Simulation summary

| formula | space group | system | theory | remark | result |
|---|---|---|---|---|---|
| MgSn3Zn2O6 (magnesium tin zinc oxide) | Cm | neutral magnesium antisite on the zinc site (site 1 of 2), cell size N_atoms = 24 | r2SCAN+D3(BJ) | - | average outward relaxation of the first-neighbor shell around the defect 0.024 Å; largest displacement magnitude among host-lattice atoms 0.064 Å |
| MgPt4Zn3 | I4/mmm | Sn substituting for Zn (next to 4 Mg and 8 Pt), 1 in 15 | r2SCAN+SOC | doubtful: it includes the strain energy of another functional's geometry | substitution energy 0.4 eV |
| HfPt4Se9Te | P3m1 | - | r2SCAN+D3(BJ)-ATM | - | DOS near E_F (about ±0.4 eV) 0.205 states/eV per atom |
| Sc2Te3 (scandium telluride) | Immm | (010) facet, 11.5 Å thick film | DFT-PBEsol | - | ionisation energy 5.1 eV |
| YRhPtSi2 (yttrium rhodium platinum silicide) | Cmme | - | vdW-DF3-opt1 | - | DOS near E_F (about ±0.4 eV) 0.368 states/eV per atom |
| Co-Ni compound CoNi3 | P4/mmm | (110) facet, 6.9 Å thick film | DFT (LDA) | - | DOS near E_F (about ±0.2 eV) 1.495 states/eV per atom; DOS spin polarization near E_F -72.18 %; largest local spin magnetic moment μ_spin 1.827 μ_B |
| AlGaSb2O8 | Cm | - | optB88-vdW | - | volume 13 A^3/atom |
| Hf-Ir-In compound HfIrIn | P-62m | - | DFT-PBEsol | - | compression modulus 173 GPa |
| Ba3Fe2O5Te | P4/mmm | neutral Ba interstitial, 33-atom cell | rMS-RPBEl | not the ground state | DOS near E_F (about ±0.4 eV) 0.238 states/eV per atom; DOS spin polarization near E_F -28.11 %; total magnetic moment per cell 26.03 μ_B; largest local spin magnetic moment μ_spin 3.873 μ_B |
| Ti-Nb-Al compound TiNbAl6 | C2/m | - | DFT-r2SCAN | - | DOS near E_F (about ±0.4 eV) 0.308 states/eV per atom |
| Hf3Zr2SSe9 | P3m1 | substitutional antimony on the selenium site (site 1 of 9), sublattice concentration 1/36 | r2SCAN+D3(BJ) | - | substitution energy 2.7 eV |
| PtPd2Ge4 (platinum palladium germanide) | R-3m | substitutional nickel on the platinum site, sublattice concentration 1/4 | DFT-PBEsol | - | substitution energy 0.6 eV |